DFT results

* CrBr₃ (chromic bromide) in R3̄, atomically thin sheet, 2-layer slab: rev-vdW-DF2 electron affinity 4.9 eV
* CdSiNSb(112̄0) in P3m1, 7.8 Å thick: GGA-PBE electron affinity 3.8 eV
* W2GeSi in P-6m2: GGA-PBEsol cell volume per atom 15 A^3/atom
* NbWS₃Se, atomically thin sheet: r2SCAN meta-GGA work function Φ 6.0 eV
* CoNiSi₂(100) in Pmn2₁, 9.5 Å thick: PW91 (remark: doubtful: it includes the strain energy of another functional's geometry) γ_surf 1.9 J/m2
* BaPd₂PAs in P4/mmm, S-for-P substitution, 12.5% S doping: GGA-PBEsol lattice parameter along the a axis 4.264 Å, length of lattice vector c 11.36 Å, average distance from the dopant site to its 5 nearest neighbors 2.553 Å, relative change in volume per atom -0.643 %
* orthorhombic PtSi in Pnma, (001) surface, 6.0 Å film: optB88-vdW work function Φ 4.9 eV [lab value: PtSi (Pnma): work function 5.4 eV (approximate mid-value of reported values)]
* ordered CuGa₀.₅Al₀.₅O₂ in P3̄m1, Si-for-Ga substitution, sublattice concentration 1/4: revPBE (remark: doubtful: it includes the strain energy of another functional's geometry) substitutional energy -0.4 eV
* Cd₂AsI in P3m1: PBE+D3(BJ) lattice parameter along the a axis 4.502 Å, length of lattice vector c 7.565 Å, theoretical density 5.335 g cm⁻³, mean NN distance 2.683 Å, mean spacing of neighbouring layers 7.565 Å
* ordered In₀.₆Ga₀.₄P₀.₈As₀.₂(112̄0) in R3m, 4.1 Å thick: DFT-LDA ionization potential (IP) 5.5 eV
* Ga3Al2P3As2 in Imm2, (100) surface, 3.9 Å film: GGA-PBEsol mean NN distance 2.317 Å, film thickness measured between the outermost atomic centers 2.986 Å, shortest interatomic contact 2.278 Å
* Co3Pd in Imm2, (100) surface, 5.1 Å film: GGA-PBEsol near-Fermi-level density of states (DOS, window half-width ≈ 0.2 eV) 1.266 states/eV per atom, DOS spin polarization near E_F -73.34 %, maximum spin magnetic moment on a single atom 1.926 μ_B
* Sc4O3Se2S in C2: MACE-MPA-0 (machine-learned potential) cell volume per atom 17 A^3/atom
* BiVO4 in P4/nbm: GGA-PBE (remark: doubtful: it includes the strain energy of another functional's geometry) formation energy from the elements -1.9 eV/atom
* MgHgZnTe3 in P3m1, neutral Mg-on-Zn antisite, 24-atom cell, from the pure elements: r2SCAN+rVV10+SOC (remark: doubtful: it includes the strain energy of another functional's geometry) ΔE_f -1.0 eV
* LiNbO3-type magnesium metasilicate(112̄0), 9.8 Å thick: GGA-PBEsol (remark: doubtful: it includes the strain energy of another functional's geometry) γ_surf 1.6 J/m2